Simulation summary

r2SCAN meta-GGA predicts that TaMo7 in C2/m (at 4 GPa) has a D(E) averaged from about 0.2 eV below to about 0.2 eV above EF of 0.505 states/eV per atom.
DFT (PBEsol) gives BiNb2AsS4 in No. 164 a D(E) averaged from about 0.2 eV below to about 0.2 eV above EF of 0.295 states/eV per atom.
DFT (PBEsol) gives LaAuAl3 in No. 107 a D(E) averaged from about 0.2 eV below to about 0.2 eV above EF of 0.264 states/eV per atom.
rSCAN gives TaNbRu2 in P4/mmm a D(E) averaged from about 0.2 eV below to about 0.2 eV above EF of 0.814 states/eV per atom.
DFT (PBE) predicts that TiTaCo6 in No. 123 (uniaxial strain ε = -1.5% along [100]) has a D(E) averaged from about 0.2 eV below to about 0.2 eV above EF of 1.089 states/eV per atom.
r2SCAN meta-GGA gives Nb3Ta3Al2 in No. 25 a D(E) averaged from about 0.2 eV below to about 0.2 eV above EF of 1.290 states/eV per atom.
r2SCAN meta-GGA gives ReZn in Pm-3m (on the lattice of MnZn) a D(E) averaged from about 0.2 eV below to about 0.2 eV above EF of 0.893 states/eV per atom and an average Fermi velocity of 5.544 10⁵ m/s.
PBEsol+D3(BJ) predicts that In2CTe in R3m (-1% biaxial strain in the (0001) plane) has a D(E) averaged from about 0.2 eV below to about 0.2 eV above EF of 0.022 states/eV per atom.
rVV10 gives WPtSe4 in No. 10 a D(E) averaged from about 0.2 eV below to about 0.2 eV above EF of 0.558 states/eV per atom.
DFT (PBE) gives MgSnAs2 in No. 160 (uniaxial strain ε = -4.5% along [0001]) (remark: doubtful) a D(E) averaged from about 0.2 eV below to about 0.2 eV above EF of 0.056 states/eV per atom.
PBE+SOC gives Li3Zn in No. 225 a D(E) averaged from about 0.2 eV below to about 0.2 eV above EF of 0.458 states/eV per atom and an average Fermi velocity of 7.426 10⁵ m/s.
MS2 gives TaNbCrN3 in No. 44 a D(E) averaged from about 0.2 eV below to about 0.2 eV above EF of 0.347 states/eV per atom, a spin polarization around the Fermi energy of 15.22 % and a maximum spin magnetic moment on a single atom of 2.503 Bohr magnetons.